Calculated properties

Q: What does r²SCAN+rVV10 give for LiBiS2 [R-3m]?
A: The density is 5.49 g cm⁻³, the ΔE vs. competing phases is -9 meV per atom and the energy of cohesion is 3.45 eV atom⁻¹.

Q: What does DFT-r2SCAN give for Sr2CdIrO6 [P2_1/c]?
A: The maximum local moment m_max is 1.17 μ_B, the saturation magnetic polarisation Js is 0.00 T and the min(E_non-FM) − EFM is -17 meV per magnetic atom.

Task: estimate the r²SCAN+rVV10 result for Ti2Se [P4/nmm] (no spin).
Answer: density 5.35 g cm⁻³, energy of cohesion 5.04 eV atom⁻¹ and total DOS at the Fermi energy 0.631 per eV per atom

Task: estimate the DFT-r2SCAN result for a neutral Co vacancy in Mn4Co3 [I4/mmm] (Co-rich).
Answer: defect formation energy 2.2 eV

Task: estimate the DFT-r2SCAN result for Fe5GaAl2 [I4/mmm].
Answer: formation energy from the elements -0.2 eV atom⁻¹

Q: What does derived from HSE06, and from the study of doping limits (r²SCAN, against HSE06's band edges) give for Al8SbAs7 [F-43m]?
A: The energy span from the hole-doping limit to the electron-doping limit is 2.69 eV.

Task: estimate the RPBE result for α-zirconium (remark: −0.64 eV and −0.89 eV on other faces).
Answer: RPBE adsorption energy of H -0.93 eV

Task: estimate the DFT-HSE06 result for Al31HfO48 [R3].
Answer: calculated band gap 1.5 eV

Q: What does r²SCAN+rVV10 give for a (001)-oriented Mn5GeSi2 surface [Cmcm]?
A: The γ_surf is 1.8 J/m².

Task: estimate the DFT-r2SCAN result for Li at an interstitial site in ZnBe3O4 [I-42m].
Answer: change in total magnetic moment of the cell on adding one Li atom 0.00 μ_B

Q: What does r²SCAN+rVV10 give for lanthanum hexaboride [Pm-3m]?
A: The magnetization M is 0.0 μ_B/atom.

Task: estimate the DFT-PBEsol result for V2GaN [P63/mmc].
Answer: magnetization M 0.0 μ_B/atom

Task: estimate the DFT-r2SCAN result for CrFe3As4 [Pm].
Answer: maximum local moment m_max 2.58 μ_B, saturation magnetic polarisation Js 0.00 T, magnitude of the spin polarization at the Fermi level 0.00 % and min(E_non-FM) − EFM -41 meV per magnetic atom

Task: estimate the r²SCAN+rVV10 result for Tl2CdCl8 [C2/m].
Answer: magnetization M 0.0 μ_B/atom

Q: What does the study of a defect (r²SCAN, against HSE06's band edges) give for Lu-site Fe in orthorhombic lutetium molybdate?
A: The defect formation energy at mid-gap under the most favorable growth conditions is 0.38 eV.

Q: What does DFT-r2SCAN give for cubic Laves phase ThIr2?
A: The compression modulus is 216 GPa.

Task: estimate the G0W0 with the Bethe-Salpeter equation (from r²SCAN) result for CdC6H9N9·3H2O [Cc].
Answer: calculated G0W0+BSE optical gap 5.89 eV, lowest direct excitonic transition energy from G₀W₀ and the Bethe–Salpeter equation 5.91 eV and calculated electron–hole binding energy counted in the optical gap E_opt 1.85 eV

Q: What does r²SCAN+DMFT at 600 K give for ErVO3 [Pnma] (double counting: following, kelvin: 600) (remark: 4f levels left out)?
A: The share of the density of states projected onto magnetic ions at the poorer gap edge in dynamical mean-field theory (0 if there is no gap or a wide band sets it) is 83 %.

Q: What does DFT-r2SCAN give for a (211)-oriented La2MgCu2 surface [P4/mbm]?
A: The work function Φ is 3.0 eV.

Q: What does DFT-r2SCAN give for Mg3Ag6Ga [P2_1/m]?
A: The formation energy from the elements is -0.1 eV atom⁻¹.

Task: estimate the DFT-HSE06 result for Ga2TeS2 [Cc].
Answer: calculated band gap 1.3 eV

Task: estimate the r²SCAN+rVV10 result for Hf3Fe2Si3 [Cmcm].
Answer: maximum local moment m_max 1.82 μ_B, saturation magnetic polarisation Js 0.00 T, magnitude of the spin polarization at the Fermi level 0.00 % and min(E_non-FM) − EFM -50 meV per magnetic atom

Task: estimate the DFT-r2SCAN result for HfZn2Al [P4/mmm].
Answer: average vacancy-set energy 2.05 eV

Task: estimate the DFT-HSE06 result for LuZnFeO4 [P2_1/m].
Answer: cell volume per atom 12 A^3/atom